Computed values

amorphous form of Ga2O3, Ga atom (bonded to 4 O; 3.03 Å from the defect) at an O vacancy (charge +2; the missing O was bonded to 3 Ga; nearest metals Ga at 1.7 Å, Ga at 2.0 Å, Ga at 2.0 Å, Ga at 3.0 Å and Ga at 3.5 Å) / LAK on r²SCAN geometries (remark: such values missed their lab check; a learned potential made the glass; includes a lasting rearrangement of the glass) / quadrupole coupling C_Q of ⁷¹Ga: 20.1 MHz
a-InGaO (In:Ga = 2:1), Ga atom (bonded to 5 O at 1.93 to 2.00 Å), defect-free, quenched sample 2 / r²SCAN (remark: such values missed their lab check; a learned potential made the glass) / quadrupole coupling C_Q of ⁷¹Ga: 15.2 MHz / field-gradient asymmetry η: 0.87
melt-quenched amorphous InGaZnO4 (quench rate 270 K/ps), Ga atom (bonded to 4 O; 3.48 Å from the defect) at interstitial H (charge -1; as H on metal; nearest metals Ga at 1.5 Å, Zn at 2.5 Å, In at 2.6 Å, Zn at 2.9 Å and In at 3.3 Å) / HSE06 on r²SCAN geometries (remark: such values missed their lab check; a learned potential made the glass; usually not the lowest form at this charge) / quadrupole coupling C_Q of ⁷¹Ga: -16.2 MHz
a-InGaO (In:Ga = 3:1), Ga atom (bonded to 4 O; 3.98 Å from the defect) at interstitial H (charge -1; as a hydroxyl; nearest metals In at 2.5 Å, In at 2.7 Å, In at 2.7 Å, In at 2.7 Å and In at 2.8 Å) / LAK on r²SCAN geometries (remark: such values missed their lab check; a learned potential made the glass; it may ionize in a larger cell; metals trap two of the electrons, and in HSE06 such forms are almost never as stable as charge +1) / quadrupole coupling C_Q of ⁷¹Ga: -18.1 MHz
amorphous indium gallium zinc oxide with an atomic ratio of In:Ga:Zn = 2:2:1, Ga atom (bonded to 4 O at 1.83 to 1.91 Å), defect-free, quenched sample 1 / LAK on r²SCAN geometries (remark: such values missed their lab check; a learned potential made the glass) / quadrupole coupling C_Q of ⁷¹Ga: 15.8 MHz
amorphous indium gallium zinc oxide with an atomic ratio of In:Ga:Zn = 1:3:2, Ga atom (bonded to 4 O; 3.32 Å from the defect) at interstitial H (charge -1; as a hydroxyl; nearest metals Ga at 2.3 Å, Zn at 2.6 Å, Ga at 2.7 Å, Zn at 2.9 Å and Zn at 3.3 Å) / HSE06 on r²SCAN geometries (remark: such values missed their lab check; a learned potential made the glass; metals trap two of the electrons, and in HSE06 such forms are almost never as stable as charge +1) / quadrupole coupling C_Q of ⁷¹Ga: 12.3 MHz
a-InGaO (In:Ga = 1:5), Ga atom (bonded to 5 O at 1.90 to 1.98 Å), defect-free, quenched sample 1 / r²SCAN (remark: such values missed their lab check; a learned potential made the glass) / quadrupole coupling C_Q of ⁷¹Ga: 13.6 MHz / field-gradient asymmetry η: 0.12
amorphous In-Ga-Zn oxide (In:Ga:Zn = 1:1:4), Ga atom (neighbours O at 1.80, 1.82 and 1.84 Å; H at 1.71 Å; nearest metal Zn at 2.89 Å; 1.71 Å from the defect) at an O vacancy holding one H (charge +1; as H on metal; the missing O was bonded to 1 Ga and 2 Zn; nearest metals Zn at 1.9 Å, Ga at 1.9 Å, Zn at 2.3 Å, Zn at 3.5 Å and In at 3.6 Å) / LAK on r²SCAN geometries (remark: such values missed their lab check; a learned potential made the glass) / quadrupole coupling C_Q of ⁷¹Ga: -17.1 MHz / field-gradient asymmetry η: 0.78
amorphous In-Ga oxide (In:Ga = 1:1), Ga atom (with a share of the trapped electrons; neighbours O at 1.88, 1.91 and 1.95 Å; nearest metal Ga at 2.56 Å; 1.7 Å from the defect) at an O vacancy (charge 0; the missing O was bonded to 1 In and 2 Ga; nearest metals Ga at 1.7 Å, Ga at 1.7 Å, In at 2.5 Å, In at 2.9 Å and Ga at 3.2 Å) / HSE06 on r²SCAN geometries (remark: such values missed their lab check; a learned potential made the glass) / quadrupole coupling C_Q of ⁷¹Ga: 19.6 MHz / field-gradient asymmetry η: 0.75
amorphous indium gallium zinc oxide with an atomic ratio of In:Ga:Zn = 1:1:2, Ga atom (bonded to 4 O; 2.52 Å from the defect) at interstitial H (charge +1; as a hydroxyl; nearest metals Zn at 2.3 Å, Zn at 2.5 Å, Ga at 2.5 Å, In at 2.9 Å and Ga at 3.0 Å) / HSE06 on r²SCAN geometries (remark: such values missed their lab check; a learned potential made the glass) / quadrupole coupling C_Q of ⁷¹Ga: -19.2 MHz
amorphous In-Ga-Zn oxide (In:Ga:Zn = 3:1:2), Ga atom (neighbours O at 1.83, 1.85 and 1.86 Å; H at 1.60 Å; nearest metal Ga at 3.10 Å; 1.6 Å from the defect) at an O vacancy holding one H (charge +1; as H on metal; the missing O was bonded to 2 In and 1 Ga; nearest metals Ga at 1.8 Å, In at 2.2 Å, In at 2.4 Å, Ga at 3.4 Å and Zn at 3.5 Å) / HSE06 on r²SCAN geometries (remark: such values missed their lab check; a learned potential made the glass) / quadrupole coupling C_Q of ⁷¹Ga: 7.7 MHz / field-gradient asymmetry η: 0.47
amorphous indium gallium zinc oxide with an atomic ratio of In:Ga:Zn = 4:1:1, Ga atom (bonded to 5 O at 1.90 to 2.00 Å), defect-free, quenched sample 3 / r²SCAN (remark: such values missed their lab check; a learned potential made the glass) / quadrupole coupling C_Q of ⁷¹Ga: 11.2 MHz / field-gradient asymmetry η: 0.68
a-GaZnO (Ga:Zn = 5:1), Ga atom (bonded to 5 O; 3.50 Å from the defect) at an O vacancy holding one H (charge +1; as H on metal; the missing O was bonded to 3 Ga; nearest metals Ga at 1.8 Å, Ga at 2.0 Å, Ga at 2.0 Å, Zn at 3.2 Å and Ga at 3.4 Å) / r²SCAN (remark: such values missed their lab check; a learned potential made the glass; includes a lasting rearrangement of the glass) / quadrupole coupling C_Q of ⁷¹Ga: 36.7 MHz / field-gradient asymmetry η: 0.08
amorphous indium gallium zinc oxide with an atomic ratio of In:Ga:Zn = 2:1:1, Ga atom (bonded to 4 O; 3.77 Å from the defect) at interstitial H (charge -1; as H on metal; nearest metals Ga at 1.5 Å, In at 2.3 Å, In at 2.9 Å, In at 3.1 Å and In at 3.3 Å) / HSE06 on r²SCAN geometries (remark: such values missed their lab check; a learned potential made the glass; usually not the lowest form at this charge; includes a lasting rearrangement of the glass) / quadrupole coupling C_Q of ⁷¹Ga: 11.9 MHz
amorphous indium gallium zinc oxide with an atomic ratio of In:Ga:Zn = 3:1:1, Ga atom (bonded to 4 O; 3.21 Å from the defect) at an O vacancy (charge 0; the missing O was bonded to 2 In and 1 Zn; nearest metals In at 1.3 Å, In at 2.2 Å, Zn at 2.8 Å, Ga at 3.2 Å and In at 3.5 Å) / HSE06 on r²SCAN geometries (remark: such values missed their lab check; a learned potential made the glass; includes a lasting rearrangement of the glass) / quadrupole coupling C_Q of ⁷¹Ga: -16.1 MHz
amorphous In-Ga oxide (In:Ga = 1:2), Ga atom (bonded to 4 O at 1.82 to 1.92 Å) (the higher in coupling of 2 such), defect-free, quenched sample 2 / r²SCAN with semicore states (remark: such values missed their lab check; a learned potential made the glass) / quadrupole coupling C_Q of ⁷¹Ga: 22.1 MHz
amorphous In-Ga-Zn oxide (In:Ga:Zn = 4:2:3), Ga atom (bonded to 4 O at 1.83 to 1.91 Å), defect-free, quenched sample 5 / r²SCAN with semicore states (remark: such values missed their lab check; a learned potential made the glass) / quadrupole coupling C_Q of ⁷¹Ga: -14.8 MHz
amorphous indium gallium zinc oxide with an atomic ratio of In:Ga:Zn = 1:2:1, Ga atom (with a share of the trapped electrons; neighbours O at 1.83, 1.90 and 1.91 Å; nearest metal In at 2.64 Å; 2.0 Å from the defect) at an O vacancy (charge 0; the missing O was bonded to 3 In and 1 Ga; nearest metals In at 1.3 Å, Ga at 2.0 Å, In at 2.4 Å, In at 2.5 Å and Zn at 3.1 Å) / HSE06 on r²SCAN geometries (remark: such values missed their lab check; a learned potential made the glass) / quadrupole coupling C_Q of ⁷¹Ga: 19.0 MHz / field-gradient asymmetry η: 0.43
amorphous indium gallium zinc oxide with an atomic ratio of In:Ga:Zn = 1:4:1, Ga atom (bonded to 5 O at 1.88 to 2.03 Å), defect-free, quenched sample 1 / LAK on r²SCAN geometries (remark: such values missed their lab check; a learned potential made the glass) / quadrupole coupling C_Q of ⁷¹Ga: -13.5 MHz
a-GaZnO (Ga:Zn = 1:1), Ga atom (bonded to 4 O; 3.56 Å from the defect) at interstitial H (charge -1; as H on metal; nearest metals Zn at 1.7 Å, Zn at 1.9 Å, Ga at 2.4 Å, Ga at 3.2 Å and Zn at 3.3 Å) / r²SCAN (remark: such values missed their lab check; a learned potential made the glass; usually not the lowest form at this charge) / quadrupole coupling C_Q of ⁷¹Ga: 27.0 MHz / field-gradient asymmetry η: 0.37
amorphous indium gallium zinc oxide with an atomic ratio of In:Ga:Zn = 5:1:6, Ga atom (bonded to 4 O; 3.99 Å from the defect) at an O vacancy (charge 0; the missing O was bonded to 2 In and 1 Ga; nearest metals Ga at 1.5 Å, In at 1.8 Å, Zn at 3.2 Å, In at 3.3 Å and Zn at 3.4 Å) / r²SCAN (remark: such values missed their lab check; a learned potential made the glass; includes a lasting rearrangement of the glass; the sign means little, as η is near 1) / quadrupole coupling C_Q of ⁷¹Ga: -12.4 MHz / field-gradient asymmetry η: 0.98
amorphous indium gallium zinc oxide with an atomic ratio of In:Ga:Zn = 2:1:3, Ga atom (bonded to 4 O; 2.38 Å from the defect) at interstitial H (charge +1; as a hydroxyl; nearest metals Ga at 2.4 Å, In at 2.6 Å, In at 2.7 Å, In at 2.8 Å and In at 3.1 Å) / HSE06 on r²SCAN geometries (remark: such values missed their lab check; a learned potential made the glass) / quadrupole coupling C_Q of ⁷¹Ga: 12.7 MHz
amorphous indium gallium zinc oxide with an atomic ratio of In:Ga:Zn = 2:3:1, Ga atom (bonded to 4 O; 3.63 Å from the defect) at an O vacancy holding one H (charge -1; as H on metal; the missing O was bonded to 1 In and 2 Ga; nearest metals Ga at 1.6 Å, Ga at 2.2 Å, In at 2.5 Å, Ga at 2.7 Å and Ga at 3.5 Å) / HSE06 on r²SCAN geometries (remark: such values missed their lab check; a learned potential made the glass; it may ionize in a larger cell; metals trap two of the electrons, and in HSE06 such forms are almost never as stable as charge +1) / quadrupole coupling C_Q of ⁷¹Ga: 23.2 MHz